Simulation summary

| Compound | Case | Theory | Remark | Result |
|---|---|---|---|---|
| CF4 on Si0.5Ge0.5(100) with Si–OH and Ge–H on every dimer, arranged on alternate sides of the row | 0.82 intact molecules per nm² | r²SCAN+rVV10 | one random arrangement of the alloy | d_min(F_ads···H_surf), nonbonded 2.21 angstrom; largest adsorption-induced change in C-F bond length 0.016 angstrom |
| WF6 adsorbed on OH-terminated 4H-SiC(0001), with one OH on each top Si atom | 1.02 intact molecules per nm² | r²SCAN+rVV10 | an idealized termination | d_min(F_ads···H_surf), nonbonded 2.22 angstrom; largest adsorption-induced change in W-F bond length 0.003 angstrom |
| Si(100)-(2×1) with one H on each dimer atom and adsorbed CF2 | 0.85 intact molecules per nm² | r²SCAN+rVV10 | at best metastable, as a reacted form is lower in r2SCAN+rVV10 | d_min(F_ads···H_surf), nonbonded 2.70 angstrom; largest adsorption-induced change in C-F bond length -0.001 angstrom |
| hexafluorobutadiene adsorbed on β-Si3N4(0001) with 6.0 F and 6.0 NH per nm² | coverage 0.67 per nm², intact | r²SCAN+rVV10 | - | d_min(F_ads···H_surf), nonbonded 2.35 angstrom; largest adsorption-induced change in C-F bond length 0.017 angstrom |